First-principles data

When PbZn₂CdSSe₃ (Pmm2, No. 25) is calculated with HSE06 (remark: doubtful: the cell and its end members may not have kept one structure), the energy of mixing from PbCd3SSe3 and PbZn3SSe3 in the Pmm2 structure is 11.57 meV/atom.